DFT results

At the HSE06 on r2SCAN geometries level, an O atom (neighbours Ga at 1.85 Å (which has 5 O), Zn at 2.02 Å (4 O), In at 2.09 Å (4 O); 3.32 Å from the defect) at an O vacancy holding two H (charge 0; as two H on metals; the missing O was bonded to 2 In and 1 Ga; nearest metals In at 2.0 Å, Ga at 2.0 Å, In at 2.9 Å, Ga at 3.6 Å and Ga at 3.9 Å) in amorphous InGaZnO4 (remark: such values missed their lab check; a learned potential made the glass; includes a lasting rearrangement of the glass) shows a quadrupole coupling C_Q of ¹⁷O of 5.32 MHz and a field-gradient asymmetry η of 0.51.

According to r2SCAN ΔSCF on r2SCAN+rVV10 geometries, an Al atom (bonded to 3 Cl, and to O of the surface) of intact adsorbed AlCl3 on SiO₂ (amorphous, dried, strained and exposed Si, free OH: 1.4/nm²) (at a coverage of 0.69/nm²) (remark: its lab check passed, but had no case like this; one small patch, and a learned potential made the glass; the surface is metastable, as it has a lower form; its calibration, in a metal, may not carry over; at best metastable, as a reacted form is lower) has a core-level Al 2p3/2 binding energy (from the vacuum level of the adsorbate-free surface, calibrated to one measured line) of 80.85 eV.